Al₄N₂PAs (space group P3m1, No. 156), neutral vacant N site (Va_N) (site 2 of 2), 32-atom simulation cell
functional: DFT-PBEsol
density of states N(E) averaged over approximately EF ± 0.4 eV: 0.151 states/eV per atom

CsCu3O2 (space group P-3m1), Pt substituting for Cu, 16.7% Pt
functional: DFT (r2SCAN)
unit-cell edge length a: 5.123 Å
c-axis lattice parameter: 5.636 Å
⟨d⟩ from the doped site to its 2 NNs: 2.020 Å
relative change in mean atomic volume: 1.224 %

Cu₃AgZn₂Sn₂S₈ (space group P1, No. 1)
functional: PET-OMat-S (machine-learned potential)
compression modulus: 61 GPa

CaZnPtGe2 (space group I-4m2), (100) surface, 8.3 Å film
functional: DFT-PBEsol
work function φ: 3.98 eV

Ba6Pt2PdAu (space group R3), neutral Pd interstitial, 30-atom cell
functional: rev-vdW-DF2
density of states N(E) averaged over approximately EF ± 0.4 eV: 0.544 states/eV per atom

RhPd₂In₆ (space group P3̄m1, No. 164), (112̄0) surface plane, slab thickness = 6.7 Å
functional: hybrid DFT (HSE06)
remark: doubtful
density of states N(E) averaged over approximately EF ± 0.2 eV: 0.407 states/eV per atom

Co4AgAl5 (space group P4/mmm), (110) surface, 8.0 Å film
functional: DFT (r2SCAN)
work function φ: 4.83 eV

Nb₅Pt₃O (space group P6₃/mcm, No. 193), neutral antisite Pt on the Nb sublattice (Pt_Nb) (8-fold site), 36-atom cell, chemical potentials of the pure elements
functional: LAK
remark: doubtful: it includes the strain energy of another functional's geometry
defect formation energy: 0.39 eV

TaPtTe₅ (space group Cmcm, No. 63), neutral antisite Te on the Pt sublattice (Te_Pt), 42-atom cell, chemical potentials of the pure elements
functional: SOGGA
remark: doubtful: it includes the strain energy of another functional's geometry
defect formation energy: 1.97 eV

Cu₄Zn₈Sn (space group C2/m, No. 12), Zn-site Cd (Cd_Zn) (14-fold site), site fraction 1/16
functional: DFT-PBEsol
substitution energy: 0.23 eV

Pt2Al3 (space group P-3m1)
functional: DFT (r2SCAN)
mean atomic volume: 15.9 Å^3/atom

Ga₄Al₃Sb₇ (space group P1, No. 1), neutral antisite Al on the Ga sublattice (Al_Ga) (site 2 of 2), 28-atom cell, chemical potentials of the pure elements
functional: DFT-PBEsol
defect formation energy: 0.00 eV

Nb3B2 (space group P4/mbm)
functional: DFT (LDA)
density of states N(E) averaged over approximately EF ± 0.4 eV: 0.324 states/eV per atom

SiO₂ (space group P6₃22, No. 182), Si-site Re (Re_Si), with 25% rhenium
functional: hybrid DFT (HSE06)
calculated largest energy gap near the Fermi level: 2.984 eV
total spin magnetic moment of the cell: 1 μB
measured: undoped SiO2 (amorphous, fused silica): band gap 8.9 eV

Ca₂PdIn (space group P4/mmm, No. 123), In-site Pb (Pb_In), site fraction 1/8
functional: DFT-PBEsol
density of states N(E) averaged over approximately EF ± 0.4 eV: 0.520 states/eV per atom

Nb₂FePd (space group P4/mmm, No. 123)
functional: HISS
density of states N(E) averaged over approximately EF ± 0.2 eV: 0.780 states/eV per atom
average band velocity magnitude at EF: 3.840 10⁵ m/s

MgGa₂SiN₄ (space group I4̄2m, No. 121), Ga-site Ge (Ge_Ga), site fraction 1/10
functional: MS0
remark: doubtful: it includes the strain energy of another functional's geometry
substitution energy: 2.69 eV

CaMg₂Zn₉ (space group C2/m, No. 12), (100) surface plane, slab thickness = 12.7 Å
functional: DFT (r2SCAN)
average nearest-neighbor distance: 2.651 Å
film thickness (nucleus to nucleus): 11.52 Å
shortest interatomic distance d_min: 2.463 Å

Mg4SiGeSe8 (space group F-43m)
functional: hybrid DFT (HSE06)
remark: doubtful
hole conductivity effective mass (directional harmonic mean): 0.242 m_0

HfPdZn₄ (space group P6/mmm, No. 191), neutral interstitial B (Bᵢ), 36-atom simulation cell
functional: r²SCAN+SOC
density of states N(E) averaged over approximately EF ± 0.4 eV: 0.306 states/eV per atom

NbRhCoGa (space group F4̄3m, No. 216), (110) surface plane, slab thickness = 8.6 Å
functional: hybrid DFT (HSE06)
remark: doubtful: it includes the strain energy of another functional's geometry
surface energy σ: 2.43 J/m²

Y₂AuCuSi₂ (space group P6̄m2, No. 187)
functional: PET-MAD-S 1.6 (machine-learned potential)
mean atomic volume: 19.7 Å^3/atom

AgTl3Te2 (space group P21/c), Cd substituting for Tl (12-fold site), 1 in 12
functional: DFT (r2SCAN)
calculated largest energy gap near the Fermi level: 0.655 eV
calculated ε(lowest unoccupied) − ε(highest occupied): 0.000 eV

Hf₄VC₅, slab model of the (001) surface, thickness ≈ 11 Å, indexed as {100} in the underlying cubic cell, Ge substituted for the outermost C
functional: mBEEF
density of states N(E) averaged over approximately EF ± 0.2 eV: 0.437 states/eV per atom

Y₂BiO₂ (space group I4/mmm, No. 139), Bi-site Hf (Hf_Bi), site fraction 1/5
functional: DFT-PBEsol
density of states N(E) averaged over approximately EF ± 0.4 eV: 0.267 states/eV per atom

vysotskite (PdS) (space group P4₂/m, No. 84), Pd-site Mo (Mo_Pd) (site 3 of 3), site fraction 1/16
functional: DFT-PBEsol
remark: doubtful: the moment doesn't fit the electron count, so bands are partly filled on this k-mesh
total spin magnetic moment of the cell: 0.820 μB
max. atomic spin moment ms: 0.418 μB

Hf₃TiIn (space group Cmcm, No. 63), (001) surface plane, slab thickness = 8.7 Å
functional: GAM
remark: doubtful: it includes the strain energy of another functional's geometry
surface energy σ: 1.98 J/m²

Mg₂Rh₆C (space group Fm3̄m, No. 225), C-site P (P_C), site fraction 1/4
functional: r²SCAN-L
density of states N(E) averaged over approximately EF ± 0.4 eV: 0.805 states/eV per atom

In₄Al₂NP₅ (space group Pm, No. 6), Al-site Ge (Ge_Al) (site 2 of 2), site fraction 1/4
functional: DFT (r2SCAN)
calculated ε(lowest unoccupied) − ε(highest occupied): 0.000 eV

LiCdBO₃ (space group P1̄, No. 2)
functional: BEEF-vdW
calculated electronic band gap: 2.74 eV

RbZn₂BO₃Br₂ (space group R32, No. 155), Br-site S (S_Br), site fraction 1/8
functional: DFT (LDA)
total spin magnetic moment of the cell: 1 μB
max. atomic spin moment ms: 0.903 μB

Ag2Te2Se (space group C2/m)
functional: DFT-PBEsol
formation energy: 0.03 eV per atom